Simulation summary

| Formula | Symmetry | Case | Functional | Remark | Result |
|---|---|---|---|---|---|
| the reaction CNH* → NH* + C* on Si-terminated PtSi(011) (axes b < a < c) | - | - | rev-vdW-DF2 | the surface itself rearranges | C-N bond length in the transition state (breaking bond) 2.22 Å; magnitude of the TS imaginary frequency with the slab atoms held fixed 355 1/cm; q_Bader(ads) at the TS -1.85 e; zero-point energy contribution to the forward activation barrier -0.02 eV |
| AsGa | - | O-on-As substitution, charge 0, spin 1/2, about C3v symmetry, nucleus: Ga with 3 As at 2.46 Å, with the most spin | r²SCAN on HSE06 geometries | this charge is never the stable one | site spin magnetisation (Voronoi-cell integration) 0.374 electrons |
| regular Ga-O bond near the a-Al2O3/a-InGaZnO4 interface | - | 2.3 Å into the amorphous InGaZnO4 from interface 1, total charge 0, reaction: among the atoms of Ga-O + HF, a step that breaks Ga-O and O-H and forms O-H | r²SCAN+rVV10 | one path at one site in one model; a more direct path may be much lower; not checked against measurements | ETS − E(site⁰) − E(HF, gas) -0.11 eV |
| gas-phase reaction cyclo[CH2CH2CH2CH2CHCH] → cyclo[CH2CH2CHCH2CHCH] + H | - | - | optB88-vdW//PBE0-D3(BJ) | not checked against measurements | ΔrH(298 K) 400.9 kJ mol⁻¹ |
| Al(CH3)2Cl* fragmentation step giving Al(CH3)Cl* + CH3* on an Al3Sc(111) slab with an Al/Sc mixed termination | - | - | optB88-vdW//rev-vdW-DF2 | the same calculation in rev-vdW-DF2 missed its lab check | ETS − EIS, with the adsorbed reactant as initial state 0.50 eV; transition-state energy referenced to the vapour-phase reactant -0.98 eV |
| HfO2(-111) (monoclinic, fluorinated surface, 18.3 F/nm²) | - | reaction Hf(Me2amd)2* + F* + H(Me2amd)(g) → Hf(Me2amd)3* + HF(g) (Me2amd = N,N'-dimethylacetamidinate) at a top Hf atom (originally bonded to already come out onto the surface, 6.3 Å from its site, and has 6 F), after surface restructuring, in a cell of 1.31 nm² | ωB97M-V//r²SCAN+rVV10 | not checked against measurements; includes a rearrangement of the surface; the surface has many rebuilt forms, and lower ones may exist; the surface is metastable, as it has a lower form | reaction energy for uptake of the ligand 0.33 eV |
| model native oxide of Mo: a-MoO3, 4.1 OH nm⁻² | - | full inhibitor layer of ethanol (bound by EtOH + OH* → C2H5O* + H2O), in-plane cell area 1.46 nm², areal density of 3.4 molecules/nm² | optB88-vdW//r²SCAN+rVV10 | r2SCAN+rVV10 missed its lab check on layers' densities and losses; one patch of a glass that a learned potential made | average reaction energy per molecule -0.21 eV; reaction energy of putting back the most weakly held molecule -0.18 eV |
| dissociative ionization of gaseous Si3H8 into SiH(SiH3)2 + H⁺ + 2 e⁻ by electron impact | - | - | B2GP-PLYP-D3(BJ)//ωB97X-D3(BJ) | not checked against measurements | thermodynamic energy threshold E_thr at 0 K 17.15 eV |
| gas-phase dissociative ionization e⁻ + SiCl3(acac) → SiCl2(acac)⁺ + Cl + 2 e⁻ | - | acac: acetylacetonato | r²SCAN-D4//ωB97X-D3(BJ) | not checked against measurements | thermodynamic energy threshold E_thr at 0 K 8.93 eV |
| trigonal NTa2 | P-31m, No. 162 | Ni impurity, element-rich limits at μi = μi(pure element) or where a vacancy formation energy reaches zero, other compounds neglected | DFT-r2SCAN | this method missed its lab check | equilibrium Ea for Ta-vacancy-assisted diffusion from the ground-state site, Ta-rich 5.48 eV; equilibrium activation energy for diffusion by the Ta vacancy mechanism, relative to its most stable site (N-rich limit) 3.94 eV |
| substitutional La_Hf defect at the (100) 180° domain wall of Pca2_1 Hf0.5Zr0.5O2 | - | with the tetragonal pattern reversed and the polar layers in register, cations ordered in planes that alternate along c, charge -1, defect at (0, 0, 0) of the non-polar parent's cell, one defect per 51 Å² of wall | r²SCAN on r²SCAN+rVV10 geometries | not checked against measurements; uncorrected for its images' field, which can attract the wall | abs(ΔE) between the two domains 0.002 eV |
| low-density a-InGaZnO4 (ρ = 4.75 g/cm³) | - | In atom (with a share of the trapped electrons; neighbours O at 2.16, 2.19 and 2.23 Å; nearest metal Zn at 2.62 Å; 1.71 Å from the defect) at an O vacancy holding one H (charge -1; as H on metal; the missing O was bonded to 1 In, 1 Ga and 1 Zn; nearest metals In at 1.7 Å, Zn at 1.8 Å, Ga at 2.3 Å, In at 3.7 Å and In at 4.2 Å) | HSE06 ΔSCF on r²SCAN geometries | not checked against measurements; a learned potential made the glass; metals trap two of the electrons, and in HSE06 such forms are almost never as stable as charge +1; without the cell's charged background, about 0.2 eV higher per unit of positive charge | In 3d core-level binding energy shift relative to the In average in the defect-free film -0.48 eV |